outdiffusion of hydrogen at the NiAl(100) surface with Al termination, adsorbed hydrogen at 10.6 atoms/nm² (7 per cell), the least strongly bound atom going from its preferred site ≤2.15 Å deep to its preferred surface site, co-adsorbates left on the surface, classical hopping without tunneling by r2SCAN+rVV10 + harmonic transition-state theory on rescaled rev-vdW-DF2 geometries and vibrations (remark: not checked against measurements) -> log10 of the rate constant in s⁻¹ (200 °C) 12.1, log10 of the rate constant in s⁻¹ (300 °C) 12.3, log10 of the rate constant in s⁻¹ (400 °C) 12.5